Computed values

At the BLYP level, ScAg8 (I4/mmm) shows a calculated energy gap of 0.00 eV.
According to HSE06, CaLaNiCu(010) surface (Amm2) (d_slab = 7.9 Å) has a calculated energy gap of 0.00 eV.
At the PBEsol level, Pt2AuGa2(100) surface (P4/mbm) (d_slab = 7.4 Å) shows a calculated energy gap of 0.00 eV.
At the LDA level, Ba3Sr3Sn2Te8 (Pm) shows a calculated energy gap of 1.07 eV.